We ran DFT (r2SCAN) on Sn substituting for Au at the Σ9 (221)[1-10] symmetric tilt grain boundary in fcc Au (one Sn atom per 0.51 nm² of boundary, pulled along its normal at 0 K with the lateral lattice held, 76-site bicrystal 5.8 Å across at its narrowest with boundaries 13 Å apart, strain counted from the clean bicrystal's length) and found that its d(Au–Au) of the most-stretched pair at ε = 0% is 2.89 angstrom and its largest void radius r_void to the nearest atomic center at ε = 0% is 2.2 angstrom.